DFT results

gas-phase reaction Ga(Me-amd) → Ga + Me-amd, Me-amd: N,N'-dimethylacetamidinato
functional: a collision-limit estimate on PBE0-D3(BJ)
remark: not checked against measurements
log10 of the upper limit to the high-pressure-limit rate constant (s⁻¹) at 200 °C: -21.7
log10 of the upper limit to the high-pressure-limit rate constant (s⁻¹) at 300 °C: -15.1
log10 of the upper limit to the high-pressure-limit rate constant (s⁻¹) at 400 °C: -10.4

B2H6 on an a-Si3N4 slab with 4.3 NH2 and 4.3 NH per nm², adsorbed without dissociation, 0.86/nm²
functional: RPBE-D3//r²SCAN+rVV10
remark: not checked against measurements; one small patch, and a learned potential made the glass; the surface is metastable, as it has a lower form; at best metastable, as a reacted form is lower in r2SCAN+rVV10
adsorption energy, defined as E(adsorbate/surface) − E(surface) − E(free adsorbate): -0.41 eV

bare tungsten(110), bis(ethylbenzene)molybdenum adsorbed on a full inhibitor layer of acetic acid (bound by AcOH → C2H3O2* + ½ H2; 7.4 per nm²), 1.48 nm² supercell
functional: transition-state theory on r²SCAN+rVV10
remark: not checked against measurements; with estimated vibrations
Arrhenius activation energy Ea,des for desorption of the intact molecule, T = 250 °C: 0.65 eV
log10 of the prefactor of molecular desorption in s⁻¹ at 250 °C: 18.4
log10(k_des/s⁻¹) for molecular desorption at 150 °C: 10.7
log10(k_des/s⁻¹) for molecular desorption at 250 °C: 12.2

wurtzite-type AlN with zinc substituted on 16.7% and hafnium on 16.7% of the cation sites, (0001) film, equibiaxial strain -2%, one SQS realization (Al32Zn8Hf8N48), single polarization domain
functional: r²SCAN+rVV10
remark: this method missed its lab check
d33,f (clamped film, out-of-plane): 5.18 pm/V

gas-phase reaction Al(CH3)BrCl → Al(CH3)Cl + Br
functional: optB88-vdW//PBE0-D3(BJ)
remark: not checked against measurements
ΔH_rxn at 298 K: 405.8 kJ mol⁻¹

gas-phase reaction SbH2(NEt2) → SbH2(NHEt) + C2H4
functional: PBE0-D3(BJ)
remark: not checked against measurements
heat of reaction at 298 K (ΔH, negative if exothermic): 84.7 kJ mol⁻¹
ΔS_rxn at 298 K and 1 bar: 165 J/(mol K)

the reaction Ru(C2H5)(CO)2* → Ru(CO)2* + C2H5* on Ru(10-15)
functional: harmonic transition-state theory on RPBE//rev-vdW-DF2
log10 of the forward rate coefficient in s⁻¹ at 200 °C: 13.0
log10 of the forward rate coefficient in s⁻¹ at 300 °C: 13.1
log10 of the forward rate coefficient in s⁻¹ at 400 °C: 13.1
log10 of the site-normalized backward rate constant in s⁻¹ at unit coverages, 300 °C: 9.1

α-cristobalite SiO2(101) with 4.9 single silanols per nm², band of the rock of CH3 bonded to N (the 3rd highest in wavenumber of 5 such; 2 modes per cell) at the reacting site after the step O-H* + SiMe2(NMe2)2 → O-SiMe(NMe2)2* + CH4, 1.6 nm² cell
functional: r²SCAN+rVV10
remark: such values missed their lab check in r2SCAN+rVV10; the product may have lower forms
intensity-weighted band centre (harmonic): 1174 cm⁻¹
harmonic wavenumber ν̃ of the deuterated analogue (D instead of H): 941 cm⁻¹